Simulation summary

Formula, Case, Method, Remark, ⁷¹Ga quadrupole coupling constant (C_Q) [MHz], EFG tensor asymmetry
low-density a-InGaZnO4 (ρ = 4.75 g/cm³), "Ga atom (bonded to 4 O; 3.67 Å from the defect) (the higher in coupling of 2 such) at an O vacancy holding one H (charge +1; as H on metal; the missing O was bonded to 2 In, 1 Ga and 1 Zn; nearest metals Ga at 2.0 Å, In at 2.0 Å, In at 2.5 Å, Zn at 2.8 Å and Zn at 3.5 Å)", r2SCAN, such values missed their lab check; a learned potential made the glass, 21.1, 0.47